Calculated properties

Compound, Symmetry, Theory, Remark, Energy of mixing from K3AuO and Rb3AuO in the Pm-3m structure [meV/atom]
AuK2ORb, No. 123, DFT (PBEsol), doubtful: the cell and its end members may not have kept one structure, 1.233